Q: What does RPBE//r2SCAN+rVV10 give for the etch step (*N)3SiF + HF(g) + HF(g) → (*N)2SiF2 + *NH + HF(g) (HF breaking the Si-N back bond, with a second HF as the proton's relay) on amorphous Si3N4 with 4.3 NH2 and 4.3 NH per nm² (at the Si that starts bonded to F at 1.60, N at 1.73, N at 1.76 and N at 1.78 Å, whose 1.78 Å bond breaks, 1.16 nm² cell) (remark: r2SCAN+rVV10 missed its lab check on barriers; a higher saddle may lie on the way; its edge-sharing tetrahedra may be unusually reactive; one patch of a glass that a learned potential made; one site of one small amorphous model; the surface is metastable, as it has a lower form)?
A: The transition-state energy (relative to the separated reactants) is 0.05 eV and the reverse barrier (from the adsorbed products) is 1.78 eV.

Q: What does r2SCAN+rVV10 give for the reaction Si-Si + HCl → Si-Cl + H-Si of one molecule with one Si-Si bond in Si-rich a-SiN:H with 13 at.% H (Si52N56H16 model) (scission of a representative 2.28 Å Si–Si bond, attacked end attached to 2 N and 2 Si, leaving end to 2 N and 2 Si at 86°, 102° and 119° relative to the scissile bond) (remark: barely checked against measurements; the glass is a bond-switching model; other bonds change too; probably about 0.2 eV too low, to judge by coupled cluster on molecules; the highest of 2 saddles; the attacked bond doesn't fully break)?
A: The transition-state energy (relative to the free gas and the empty glass) is 1.36 eV and the activation barrier (from the molecule's lowest state beside the bond) is 1.13 eV.

Task: estimate the rev-vdW-DF2 on r2SCAN+rVV10 geometries result for the reaction Si-C + H2S → Si-SH + H-C of one molecule with one Si-C bond in hydrogenated amorphous silicon carbide (SiC:H) with 42% H (modelled as Si40C44H60) (at one 1.88 Å bond picked as typical, with the attacked Si bonded to 4 C, and the leaving C to 2 H and 2 Si at angles of 107°, 108° and 111° to the bond) (remark: barely checked against measurements; the glass is a bond-switching model; probably about 0.2 eV too low, to judge by coupled cluster on molecules).
Answer: transition-state energy (relative to the free gas and the empty glass) 2.60 eV and activation barrier (from the molecule's lowest state beside the bond) 2.81 eV

Q: What does r2SCAN on r2SCAN+rVV10 geometries give for the reaction Si-CH3 + HBr → Si-Br + CH4 of one molecule with one Si-CH3 bond in organosilicate glass (SiCOH) in porous form (methyl:Si = 2:3, cell formula Si27C18O45H54) (one typical bond, r = 1.84 Å, θ(Si–C–X) = 110°/111°/112°, nearest neighbors of attacked Si: 3 O and 1 C, of leaving C: 3 H and 1 Si) (remark: barely checked against measurements; the glass is a bond-switching model; probably about 0.2 eV too low, to judge by coupled cluster on molecules)?
A: The transition-state energy (relative to the free gas and the empty glass) is 1.71 eV and the activation barrier (from the molecule's lowest state beside the bond) is 1.92 eV.